Simulation summary

PBEsol on r2SCAN geometries run on Ru (P63/mmc), Ir on Ru's site at the top of the slip by 1/3[-12-10] on (10-10) (remark: not checked against measurements; the reference site may not be converged) finished: E_seg at the site nearest the fault plane, negative for binding = -0.018 eV